GW (G0W0 from HSE06) run on tetragonal Ba₃O₅Si (I4/mcm), Sc dopant on a Ba site (10-fold site), 1 out of 12 finished: theoretical largest energy gap near the Fermi level = 3.088 eV, theoretical occupied-unoccupied gap = 2.279 eV